## rhombohedral Zr2WV3 in No. 166
HSE results
lowest optical phonon at the zone centre (negative if imaginary): 134.8 cm⁻¹

## monoclinic La4N2S3 in No. 15
PET-OMAD-S (machine-learned potential) results
lowest optical phonon at the zone centre (negative if imaginary): 55.01 cm⁻¹

## triclinic Sr2MgWO6 in No. 2
GGA-PBEsol results
lowest optical phonon at the zone centre (negative if imaginary): 16.08 cm⁻¹

## Ag2CdZrS4 in I-42m, -1% biaxial strain in the (100) plane
PET-MAD-S 1.6 (machine-learned potential) results
lowest optical phonon at the zone centre (negative if imaginary): 36.49 cm⁻¹

## InAl4P4Sb in R3m
r²SCAN results
lowest optical phonon at the zone centre (negative if imaginary): 43.09 cm⁻¹

## Cs2MgC2O6 in R-3m
MACE-MPA-0 (machine-learned potential) results
lowest optical phonon at the zone centre (negative if imaginary): 46.17 cm⁻¹

## trigonal RbKCd2Sb2 in No. 164
PET-OMAD-S (machine-learned potential) results
lowest optical phonon at the zone centre (negative if imaginary): 32.90 cm⁻¹

## orthorhombic ZrTaNiSi3 in No. 38
r²SCAN results
lowest optical phonon at the zone centre (negative if imaginary): 126.8 cm⁻¹

## tetragonal Cu2ZnZrSe4 in No. 121
r²SCAN results
lowest optical phonon at the zone centre (negative if imaginary): 52.62 cm⁻¹

## monoclinic Ti4SiSn in No. 12
PET-OMAD-S (machine-learned potential) results
lowest optical phonon at the zone centre (negative if imaginary): 137.3 cm⁻¹

## rhombohedral ZrSn3S8 in No. 166, keeping the ZrSn3Se8 lattice
rVV10 results
lowest optical phonon at the zone centre (negative if imaginary): -50.57 cm⁻¹

## tetragonal LaPtSi in No. 109, (001)-plane biaxial strain: -1.5%
r²SCAN results
lowest optical phonon at the zone centre (negative if imaginary): 74.60 cm⁻¹